Formula & Space group & System & Method & Remark & log10 of the vacancy-to-host-atom ratio at which half of the oxygen is trapped at 100 °C & log10 of the vacancy-to-host-atom ratio at which half of the oxygen is trapped at 400 °C & log10 of the vacancy-to-host-atom ratio at which half of the oxygen is trapped at 800 °C \\
\hline
Ti$_{2}$CN & I4$_{1}$/amd & bound O–vacancy pair, with the vacancy on the C site, & PBEsol on rescaled r2SCAN geometries & not checked against measurements; the lowest interstitial has a host atom off its site, which may take a high barrier to reach; in the undisturbed crystal it would dissolve less, bind to vacancies much more strongly and perhaps move faster; the lone vacancy reconstructs, with one N atom moved from its own site to a site of C & -67.0 & -37.0 & -23.1 \\
TiTaN$_{2}$ & I4$_{1}$/amd & bound O–vacancy pair, with the vacancy on the Ti site, & PBEsol on rescaled r2SCAN geometries & not checked against measurements; the real crystal is probably full of vacancies, unlike this ideal one & -17.0 & -9.9 & -6.6 \\
V2N & P-31m & O trapped at a vacancy of N, the lowest of the inequivalent N sites & RPBE on rescaled r2SCAN geometries & not checked against measurements; includes the vacancy's move to another kind of site & -25.9 & -14.2 & -8.8 \\
hafnium diboride & P6/mmm & bound O–vacancy pair, with the vacancy on the Hf site, & r2SCAN+rVV10 on rescaled r2SCAN geometries & not checked against measurements & -25.6 & -14.8 & -9.8 \\